Crystal; Space group; Functional; Remark; Result
Ni3Zn3Si; R-3m; r2SCAN+rVV10; doubtful; density of states N(E) averaged over approximately E_F ± 0.2 eV 0.468 states/eV per atom
CoPt4; I4/m, No. 87; rVV10; -; net magnetization 0.63 μB/atom